1. amorphous InGaZnO4 of low density (4.75 g/cm³), O atom (bonded to 1 In, 1 Ga and 1 Zn; 2.95 Å from the defect) at an O vacancy holding two H (charge 0; as two H on metals; the missing O was bonded to 2 In, 1 Ga and 1 Zn; nearest metals In at 2.0 Å, Ga at 2.3 Å, In at 2.5 Å, Zn at 2.5 Å and Zn at 3.4 Å): HSE06 on r2SCAN geometries (remark: such values missed their lab check; a learned potential made the glass) C_Q (e²qQ/h) of ¹⁷O 5.17 MHz